Calculated properties

Calculations on the reactant complex of the gas-phase insertion Ni(tmeda)Cl2 + SiH2 → Ni(SiH2Cl)(tmeda)Cl (triplet; tmeda: tetramethylethylenediamine) with PBE0-D3(BJ)//ωB97X-D3(BJ) (remark: not checked against measurements) yield an enthalpy change from the free reactants at 298 K of -128.6 kJ mol⁻¹.